First-principles data

According to r²SCAN, CuZnRu$_{2}$Sc$_{8}$ (space group I4/mmm) has a calculated electronic band gap of 0.00 eV. At the B3PW91 level, BiAlSr$_{2}$O$_{6}$ (space group I4/m) shows a calculated lowest direct band-gap energy E$_{dir}$ of 2.683 eV. At the B1WC level, MoAl$_{6}$O$_{12}$ (space group R$\bar{3}$) shows a calculated lowest direct band-gap energy E$_{dir}$ of 3.953 eV. According to GGA-PBEsol, GaNaAsH (space group P6$_{3}$mc) has an effective mass of electrons of 0.08 m0. At the PET-OMat-S (machine-learned potential) level, SrMg2Ag4 (space group I4/mmm) (remark: without LO-TO splitting) shows an ω$_{max}$(Γ) of 328 cm⁻¹. According to MACE-MPA-0 (machine-learned potential), Ni$_{3}$Pd$_{2}$Co$_{2}$ (space group Cm) (shear strain of +4.5% between the [010] and [100] directions) has an E(ε) − E(0) of 9.281 meV atom⁻¹ and a shearing stress (τ) of 5.321 GPa. According to MACE-MPA-0 (machine-learned potential), ordered Sn$_{0.125}$Ge$_{0.125}$Si$_{0.75}$ (space group I$\bar{4}$) ((100) in-plane biaxial strain of +2.4%) has an E(ε) − E(0) of 9.631 meV atom⁻¹ and an average in-plane normal stress (+ tensile, − compressive) of 2.765 GPa. At the GGA-PBEsol level, InGaO$_{3}$ (space group R3m) (remark: doubtful) shows a static ε$_{r}$ of 22.8.